First-principles data

According to DFT (r2SCAN), Co diffusion along the Σ5(310)[001] STGB in fcc Cu (remark: this method missed its lab check) has a segregation energy relative to the most stable site in bulk Cu (negative = favourable) of -0.10 eV.